Si(100)-(2×1), with one H on each dimer atom, reaction Si-H* + TaCl5 → Si-TaCl4* + HCl (ligand exchange on a hydrogen-ended surface), 1.18 nm² cell by transition-state theory on RPBE//r2SCAN+rVV10 (remark: not checked against measurements) → log10 reaction rate (s⁻¹ per free site, from the gas, 1 Torr, 100 °C) -26.1, log10 reaction rate (s⁻¹ per free site, from the gas, 1 Torr, 200 °C) -20.3, log10 reaction rate (s⁻¹ per free site, from the gas, 1 Torr, 300 °C) -16.6, log10 reaction rate (s⁻¹ per free site, from the gas, 1 Torr, 400 °C) -13.9
hydroxylated α-cristobalite SiO2(101) with 4.9 single silanols per nm², reaction O-H* + VOCl3 → O-VOCl2* + HCl (first ligand exchange), lateral cell area of 1.63 nm² by transition-state theory on r2SCAN+rVV10 (remark: this method missed its lab check on barriers) → base-10 logarithm of the per-site rate (s⁻¹, per free site) of barrier crossing from the gas at 1 Torr and 100 °C -0.9, base-10 logarithm of the per-site rate (s⁻¹, per free site) of barrier crossing from the gas at 1 Torr and 200 °C -0.7, base-10 logarithm of the per-site rate (s⁻¹, per free site) of barrier crossing from the gas at 1 Torr and 300 °C -0.6, base-10 logarithm of the per-site rate (s⁻¹, per free site) of barrier crossing from the gas at 1 Torr and 400 °C -0.4, lg(k/s⁻¹), adsorbed state → TS, at 100 °C 5.2, lg(k/s⁻¹), adsorbed state → TS, at 200 °C 6.6
Si(001)-(2×1):H, reaction GeH4(g) + H* → GeH3* + H2(g) (exchange with a surface group; the molecule's Ge atom gives one of its own H atoms to the leaving group, and takes the surface's) at a surface Ge atom next to Ge, lateral cell area of 2.36 nm² by transition-state theory on HSE06-D3(BJ)//r2SCAN+rVV10 (remark: not checked against measurements; a lower path may exist) → base-10 logarithm of the per-site rate (s⁻¹, per free site) of barrier crossing from the gas at 1 Torr and 400 °C -9.0, base-10 logarithm of the per-site rate (s⁻¹, per free site) of barrier crossing from the gas at 1 Torr and 600 °C -5.7, base-10 logarithm of the per-site rate (s⁻¹, per free site) of barrier crossing from the gas at 1 Torr and 800 °C -3.6, base-10 logarithm of the per-site rate (s⁻¹, per free site) of barrier crossing from the gas at 1 Torr and 1000 °C -2.1, lg(k/s⁻¹), adsorbed state → TS, at 400 °C -1.9, lg(k/s⁻¹), adsorbed state → TS, at 600 °C 1.7